[r2SCAN+rVV10] amorphous ITZO (In:Sn:Zn = 35:34:31) (remark: a learned potential made the glass): density = 6.473 g cm⁻³, elastic modulus = 110.707 GPa, cation coordination number (mean) = 5.326, mean bond distance = 2.084 Å, E_form = -1.717 eV atom⁻¹